Calculated properties

| formula | space group | theory | remark | mixing energy relative to ZrC and HfC in the Fm-3m structure [meV per atom] |
|---|---|---|---|---|
| HfZr3C4 | Pm-3m | DFT (PBE) | doubtful: it includes the strain energy of another functional's geometry | 0.697 |